Calculated properties

Compound, Space group, Functional, Wavelength (dip in reflectance) [nm], Reflectance (dip in reflectance) [%]
CaAl5, "P6/mmm, hexagonal", DFT-r2SCAN, 600, 70